With DFT (r2SCAN), we obtain for rhombohedral neodymium aluminium borate (remark: signs depend on the cell's orientation) an electro-optical coefficient r11 of 1.45 pm/V and an electro-optical coefficient r41 of 0.09 pm/V.

Calculations on rhombohedral SnCu$_4$P$_{10}$ (space group No. 160) with DFT (r2SCAN) (remark: signs depend on the cell's orientation) yield an electro-optical coefficient r13 of -2.00 pm/V, an electro-optical coefficient r22 of -1.57 pm/V, an electro-optical coefficient r51 of -1.39 pm/V and an electro-optical coefficient r33 of -0.82 pm/V.

With r²SCAN and r²SCAN+rVV10, we obtain for InPS₂Se₂ (space group C2) (remark: signs depend on the cell's orientation) an electro-optical coefficient r61 of -6.00 pm/V, an electro-optical coefficient r12 of -4.60 pm/V, an electro-optical coefficient r32 of 4.49 pm/V, an electro-optical coefficient r41 of 4.44 pm/V, an electro-optical coefficient r52 of 4.40 pm/V and an electro-optical coefficient r63 of 4.22 pm/V.

Calculations on beta-AlCuCl$_4$ with r²SCAN and r²SCAN+rVV10 (remark: signs depend on the cell's orientation) yield an electro-optical coefficient r33 of -0.79 pm/V, an electro-optical coefficient r23 of 0.58 pm/V, an electro-optical coefficient r51 of 0.52 pm/V, an electro-optical coefficient r13 of 0.39 pm/V and an electro-optical coefficient r42 of 0.33 pm/V.

With r²SCAN and r²SCAN+rVV10, we obtain for orthorhombic CdMgTe$_2$ (space group No. 31) (remark: signs depend on the cell's orientation) an electro-optical coefficient r33 of -4.06 pm/V, an electro-optical coefficient r13 of 1.97 pm/V, an electro-optical coefficient r51 of 1.86 pm/V, an electro-optical coefficient r23 of 1.69 pm/V and an electro-optical coefficient r42 of 1.62 pm/V.

Calculations on Hf3O3N2 (space group Cm) with DFT (r2SCAN) (remark: signs depend on the cell's orientation) yield an electro-optical coefficient r23 of 1.88 pm/V, an electro-optical coefficient r53 of -1.64 pm/V, an electro-optical coefficient r11 of 1.24 pm/V, an electro-optical coefficient r31 of -1.05 pm/V, an electro-optical coefficient r42 of 1.01 pm/V and an electro-optical coefficient r62 of 1.00 pm/V.

Calculations on cubic CoSbS (space group No. 198) with DFT (r2SCAN) (remark: signs depend on the cell's orientation) yield an electro-optical coefficient r41 of 0.58 pm/V.

With r²SCAN and r²SCAN+rVV10, we obtain for triclinic AlGaZnTeSe$_3$ (space group No. 1) (remark: signs depend on the cell's orientation) an electro-optical coefficient r63 of -3.13 pm/V, an electro-optical coefficient r41 of -3.04 pm/V, an electro-optical coefficient r52 of -3.02 pm/V, an electro-optical coefficient r11 of -0.86 pm/V, an electro-optical coefficient r23 of -0.82 pm/V and an electro-optical coefficient r53 of -0.61 pm/V.

With DFT (r2SCAN), we obtain for orthorhombic AlZnON (space group No. 26) (remark: signs depend on the cell's orientation) an electro-optical coefficient r13 of 2.61 pm/V, an electro-optical coefficient r51 of 1.83 pm/V, an electro-optical coefficient r23 of 0.50 pm/V, an electro-optical coefficient r33 of 0.16 pm/V and an electro-optical coefficient r42 of 0.07 pm/V.

Calculations on InSnF3 (space group Cm) with r²SCAN and r²SCAN+rVV10 (remark: signs depend on the cell's orientation) yield an electro-optical coefficient r42 of 17.0 pm/V, an electro-optical coefficient r62 of -14.6 pm/V, an electro-optical coefficient r11 of -10.3 pm/V, an electro-optical coefficient r23 of 7.40 pm/V, an electro-optical coefficient r13 of 6.29 pm/V and an electro-optical coefficient r31 of -3.94 pm/V.

With DFT (r2SCAN), we obtain for monoclinic ZnCu$_2$SiTe$_2$Se$_2$ (space group No. 5) (remark: signs depend on the cell's orientation) an electro-optical coefficient r61 of -1.35 pm/V and an electro-optical coefficient r12 of -1.30 pm/V.

Calculations on CuInSiS4 (space group I-4) with DFT (r2SCAN) (remark: signs depend on the cell's orientation) yield an electro-optical coefficient r51 of -4.50 pm/V, an electro-optical coefficient r13 of -4.20 pm/V, an electro-optical coefficient r63 of -2.87 pm/V and an electro-optical coefficient r41 of -2.54 pm/V.

Calculations on orthorhombic Ti$_4$ZrPb$_5$O$_{15}$ (space group No. 35) with DFT (r2SCAN) (remark: signs depend on the cell's orientation) yield an electro-optical coefficient r51 of 18.7 pm/V, an electro-optical coefficient r42 of 17.8 pm/V, an electro-optical coefficient r13 of 7.67 pm/V, an electro-optical coefficient r23 of 7.60 pm/V and an electro-optical coefficient r33 of 3.41 pm/V.

Calculations on cubic WSnO$_4$ with DFT (r2SCAN) (remark: signs depend on the cell's orientation) yield an electro-optical coefficient r41 of -0.28 pm/V.

Calculations on orthorhombic BiHSe$_2$O$_6$ (space group No. 36) with r²SCAN and r²SCAN+rVV10 (remark: signs depend on the cell's orientation) yield an electro-optical coefficient r33 of -4.75 pm/V, an electro-optical coefficient r42 of -0.87 pm/V, an electro-optical coefficient r23 of -0.60 pm/V, an electro-optical coefficient r13 of -0.31 pm/V and an electro-optical coefficient r51 of 0.03 pm/V.

With DFT (r2SCAN), we obtain for monoclinic Nb$_2$P$_4$O$_{15}$ (space group No. 4) (remark: signs depend on the cell's orientation) an electro-optical coefficient r41 of 0.01 pm/V and an electro-optical coefficient r12 of 0.00 pm/V.

Calculations on tetragonal SnZn$_2$Se$_4$ (space group No. 121) with r²SCAN and r²SCAN+rVV10 (remark: signs depend on the cell's orientation) yield an electro-optical coefficient r63 of 4.52 pm/V and an electro-optical coefficient r41 of 4.28 pm/V.

Calculations on tetragonal SnZnAg$_2$S$_4$ (space group No. 82) with DFT (r2SCAN) (remark: signs depend on the cell's orientation) yield an electro-optical coefficient r41 of -4.08 pm/V, an electro-optical coefficient r63 of -4.01 pm/V, an electro-optical coefficient r13 of -1.00 pm/V and an electro-optical coefficient r51 of -0.75 pm/V.

With r²SCAN and r²SCAN+rVV10, we obtain for monoclinic HgAg$_2$SiTeS$_3$ (space group No. 8) (remark: signs depend on the cell's orientation) an electro-optical coefficient r21 of 2.14 pm/V, an electro-optical coefficient r31 of -1.21 pm/V, an electro-optical coefficient r62 of -0.71 pm/V and an electro-optical coefficient r33 of -0.49 pm/V.

With DFT (r2SCAN), we obtain for monoclinic IrSiS (space group No. 4) (remark: signs depend on the cell's orientation) an electro-optical coefficient r22 of -2.91 pm/V, an electro-optical coefficient r61 of -0.47 pm/V, an electro-optical coefficient r12 of -0.27 pm/V, an electro-optical coefficient r43 of -0.12 pm/V, an electro-optical coefficient r63 of -0.12 pm/V and an electro-optical coefficient r32 of 0.10 pm/V.

Calculations on rhombohedral K$_3$B$_6$O$_{10}$Br (space group No. 160) with DFT (r2SCAN) (remark: signs depend on the cell's orientation) yield an electro-optical coefficient r22 of -0.96 pm/V, an electro-optical coefficient r51 of 0.30 pm/V, an electro-optical coefficient r13 of 0.24 pm/V and an electro-optical coefficient r33 of 0.05 pm/V.

Calculations on triclinic SnAg$_2$BaTeS$_3$ (space group No. 1) with r²SCAN and r²SCAN+rVV10 (remark: signs depend on the cell's orientation) yield an electro-optical coefficient r53 of -12.8 pm/V, an electro-optical coefficient r43 of -10.9 pm/V, an electro-optical coefficient r13 of 8.97 pm/V, an electro-optical coefficient r23 of -6.05 pm/V, an electro-optical coefficient r33 of 4.49 pm/V and an electro-optical coefficient r62 of -3.79 pm/V.

With DFT (r2SCAN), we obtain for Ba3Lu4O9 (space group R3) (remark: signs depend on the cell's orientation) an electro-optical coefficient r11 of 2.68 pm/V, an electro-optical coefficient r33 of 2.44 pm/V, an electro-optical coefficient r13 of 0.74 pm/V, an electro-optical coefficient r51 of 0.13 pm/V, an electro-optical coefficient r41 of 0.06 pm/V and an electro-optical coefficient r22 of 0.02 pm/V.

With r²SCAN and r²SCAN+rVV10, we obtain for triclinic TeSe (space group No. 1) (remark: signs depend on the cell's orientation) an electro-optical coefficient r32 of 1.14 pm/V, an electro-optical coefficient r41 of -1.11 pm/V, an electro-optical coefficient r33 of -0.14 pm/V, an electro-optical coefficient r52 of 0.10 pm/V, an electro-optical coefficient r51 of -0.06 pm/V and an electro-optical coefficient r42 of 0.06 pm/V.

With DFT (r2SCAN), we obtain for hexagonal AlZnLa$_3$S$_7$ (space group No. 173) (remark: signs depend on the cell's orientation) an electro-optical coefficient r33 of 0.77 pm/V, an electro-optical coefficient r13 of -0.70 pm/V, an electro-optical coefficient r51 of 0.32 pm/V and an electro-optical coefficient r41 of -0.16 pm/V.

Calculations on ZrOSe (space group P213) with DFT (r2SCAN) (remark: signs depend on the cell's orientation) yield an electro-optical coefficient r41 of -3.08 pm/V.

Calculations on triclinic Li$_3$VO$_4$·8H$_2$O (space group No. 1) with r²SCAN and r²SCAN+rVV10 (remark: signs depend on the cell's orientation) yield an electro-optical coefficient r51 of -1.16 pm/V, an electro-optical coefficient r53 of 1.13 pm/V, an electro-optical coefficient r13 of -1.12 pm/V, an electro-optical coefficient r31 of 0.84 pm/V, an electro-optical coefficient r61 of -0.50 pm/V and an electro-optical coefficient r42 of 0.49 pm/V.

With DFT (r2SCAN), we obtain for trigonal CaGeSeO$_6$ (space group No. 149) (remark: signs depend on the cell's orientation) an electro-optical coefficient r22 of 0.34 pm/V and an electro-optical coefficient r41 of -0.05 pm/V.

With DFT (r2SCAN), we obtain for triclinic BiGeF$_5$ (space group No. 1) (remark: signs depend on the cell's orientation) an electro-optical coefficient r52 of -1.00 pm/V, an electro-optical coefficient r42 of -0.66 pm/V, an electro-optical coefficient r23 of -0.63 pm/V, an electro-optical coefficient r22 of -0.54 pm/V, an electro-optical coefficient r43 of 0.43 pm/V and an electro-optical coefficient r61 of 0.35 pm/V.

With DFT (r2SCAN), we obtain for BaYMgNbO6 (space group P1) (remark: signs depend on the cell's orientation) an electro-optical coefficient r11 of -1.34 pm/V, an electro-optical coefficient r23 of -0.87 pm/V, an electro-optical coefficient r31 of -0.80 pm/V, an electro-optical coefficient r61 of -0.58 pm/V, an electro-optical coefficient r42 of -0.53 pm/V and an electro-optical coefficient r63 of -0.46 pm/V.

With DFT (r2SCAN), we obtain for chalcopyrite Ga$_2$AsP (remark: signs depend on the cell's orientation) an electro-optical coefficient r41 of 1.70 pm/V and an electro-optical coefficient r63 of 1.68 pm/V.

With DFT (r2SCAN), we obtain for CuGaSnS4 (space group I-4) (remark: signs depend on the cell's orientation) an electro-optical coefficient r63 of 3.53 pm/V, an electro-optical coefficient r41 of 2.85 pm/V, an electro-optical coefficient r13 of -1.76 pm/V and an electro-optical coefficient r51 of -1.68 pm/V.